N vacancy near the interface of SiO2 on Si3N4 (model 2), interface 2, depth 4.9 Å into a-Si3N4, 3 silicon neighbors / TASK (remark: one site in one model; a metastable level in HSE06; the carrier is trapped on other atoms nearby; its rebonding leaves an atom further out short of a bond; the same calculation in HSE06 missed its lab check) / ε(+3/+2) − E_VBM, a-Si3N4: 1.24 eV